DFT results

AM05 predicts that BaCaAu2As2 in P-3m1 has a volume of 24.4 Å³/atom.
PET-OMat-S (machine-learned potential) gives TiMoSi2C4 in P3m1 a formation energy of 0.01 eV/atom.
r²SCAN predicts that ScRhH6 in R-3m (keeping the YRhH6 lattice) has a mean distance to the nearest neighbour of 1.736 Å and a mean distance from the Sc site to its 12 nearest neighbours of 2.416 Å.
LDA predicts that AgSc4AlSe8 in P-42m ([100] axis strained uniaxially by -1.2%) has a hole mass (harmonic mean over directions) of 1.143 m_e.
PET-OMat-S (machine-learned potential) gives HfCoAl5 in P4/mmm a formation energy of -0.45 eV/atom.
GGA-PBEsol gives CsCuC2 in P4/mmm a formation energy of 0.37 eV/atom.
LAK gives CO2 in Pa-3 (external pressure of 1.5 GPa) a mean electron effective mass of 0.67 m_e.
SCAN gives SrMg3PbN4 in P1 (P1-ordered, unlike-pair fraction 46%) (remark: doubtful: a label or description may not fit the structure that was computed) a theoretical band gap of 0.66 eV.
MACE-MPA-0 (machine-learned potential) gives BaHfPd2Sb2 in P-3m1 an elastic constant C44 of 33.37 GPa, a Poisson's ratio (Hill average) of 0.304, a longitudinal speed of sound in a polycrystal of 3.384 km/s, a transverse speed of sound in a polycrystal of 1.795 km/s and an elastic Debye temperature of 204.0 K.
GGA-PBEsol predicts that IrNiCu2Ag3 in Cm has a volume of 13.9 Å³/atom.
EAM (force field) gives Ti4WCu3 in P4/mmm a lowest optical phonon at the zone centre (negative if imaginary) of 79.26 cm⁻¹.
GGA-PBEsol predicts that Cu9ZnGa2 in P4/mmm has a formation energy of -0.11 eV/atom.